Computed values

Calculations on rhombohedral HgPtF₆ [R3̄, #148] with HSE06+BSE yield a 50th-percentile optical transition energy of 6.747 eV. Calculations on magnesium aluminum oxide spinel (ε_[111] = +1.5%, uniaxial) with r2SCAN-L yield a 50th-percentile optical transition energy of 13.18 eV. With HSE06+BSE, we obtain for orthorhombic NaCuSe [Cmme, #67] a 50th-percentile optical transition energy of 4.599 eV. With MGGAC, we obtain for tetragonal LiYO₂ [P4/nmm, #129] a 50th-percentile optical transition energy of 9.926 eV. With r2SCAN, we obtain for CaWO4 [I41/a] a 50th-percentile optical transition energy of 8.808 eV. Calculations on cubic Fr₂PtF₆ [Fm3̄m, #225] (with the lattice vectors of Fr₂NiF₆) with r2SCAN yield a 50th-percentile optical transition energy of 12.37 eV. Calculations on monoclinic NiN₄H₆O₄ [C2/m, #12] (external pressure of 6 GPa) with rev-vdW-DF2 yield a 50th-percentile optical transition energy of 4.910 eV. With LAK, we obtain for monoclinic PbN₃Cl [P2₁/m, #11] a 50th-percentile optical transition energy of 5.965 eV. Calculations on BeMg2SeTe2 [Imm2] (+2.4% biaxial strain in the (010) plane) with r2SCAN yield a 50th-percentile optical transition energy of 5.737 eV, a strain energy per atom of 7.925 meV/atom and a mean in-plane stress (negative in compression) of 1.918 GPa. With HSE06+BSE, we obtain for monoclinic CdGeZn₂O₄ [P2/m, #10] a 50th-percentile optical transition energy of 5.382 eV. Calculations on Kr [Fm-3m] (at 4 GPa) with rVV10 yield a 50th-percentile optical transition energy of 12.08 eV. Calculations on KNbO3 [Pm-3m] (+3% uniaxial strain along [001]) with WC yield a 50th-percentile optical transition energy of 4.824 eV. Calculations on monoclinic InGaCl₆ [C2, #5] with LDA yield a 50th-percentile optical transition energy of 8.183 eV. With PBEsol, we obtain for tetragonal BaBiSe₂F [P4/nmm, #129] a 50th-percentile optical transition energy of 1.816 eV. With LDA, we obtain for hexagonal bismuth fluoride [P6₃/mmc, #194] (external pressure of 10 GPa) a 50th-percentile optical transition energy of 7.872 eV. With vdW-DF2, we obtain for tetragonal Ca₂MgSi₂Se₇ [P4̄2₁m, #113] a 50th-percentile optical transition energy of 5.385 eV. Calculations on InBiSi2O7 [C2] with PBEsol yield a 50th-percentile optical transition energy of 8.289 eV. Calculations on Sb2STe2 [P2/m] (-1% uniaxial strain along [010]) with HLE17 yield a 50th-percentile optical transition energy of 2.065 eV. With B1WC, we obtain for cubic lithium nitride [Pm3̄m, #221] a 50th-percentile optical transition energy of 4.406 eV. Calculations on tetragonal Cs₅AuO₂Te [P4/mmm, #123] (ε_[001] = -0.75%, uniaxial) with SCAN+rVV10 yield a 50th-percentile optical transition energy of 6.023 eV. With BEEF-vdW, we obtain for Rb2KYF6 [Fm-3m] a 50th-percentile optical transition energy of 15.63 eV. Calculations on CdBeZn2S4 [I-42m] with PBEsol yield a 50th-percentile optical transition energy of 6.136 eV and a hole eff. mass (directional harmonic avg.) of 0.494 m0. With mBJ, we obtain for tetragonal Cd₅S₄Se [I4/m, #87] a 50th-percentile optical transition energy of 5.539 eV. With PBEsol, we obtain for Ni2In-type SrF2 [P63/mmc] (at 3 GPa) a 50th-percentile optical transition energy of 13.33 eV. Calculations on Ge [P43212] (+3% biaxial strain in the (100) plane) with LDA yield a 50th-percentile optical transition energy of 1.883 eV, a strain energy per atom of 15.23 meV/atom and a mean in-plane stress (negative in compression) of 3.836 GPa. Calculations on tetragonal BeCaO₂ [I4̄2d, #122] (+0.5% (001) biaxial strain) with PBEsol yield a 50th-percentile optical transition energy of 9.188 eV, a strain energy per atom of 0.350 meV/atom and a mean in-plane stress (negative in compression) of 1.218 GPa. Calculations on C40 molybdenum disilicide (ε_[112̄0] = -1%, uniaxial) with mTASK yield a 50th-percentile optical transition energy of 3.996 eV. With TASK, we obtain for tetragonal germanium diselenide [P4₁2₁2, #92] ([100]–[001] shear strain: +4.5%) a 50th-percentile optical transition energy of 5.591 eV. Calculations on scheelite-type hafnium germanate with MN12-L yield a 50th-percentile optical transition energy of 10.61 eV. With PBEsol, we obtain for cubic Tl₂RbAsF₆ [Fm3̄m, #225] a 50th-percentile optical transition energy of 7.413 eV and a hole eff. mass (directional harmonic avg.) of 1.431 m0. With r2SCAN, we obtain for orthorhombic InGa₃AsSb₃ [Amm2, #38] a 50th-percentile optical transition energy of 3.239 eV. With r2SCAN, we obtain for tetragonal Ba₂CuInO₃S [P4/nmm, #129] ([110]–[001] shear strain: +1.5%) a 50th-percentile optical transition energy of 6.798 eV and a shear stress component of 0.668 GPa.